Calculations on Lu9ZnGa2 in Cmmm with DFT-r2SCAN yield a lowest ω_opt(Γ) (< 0 if imaginary) of 61.91 cm⁻¹.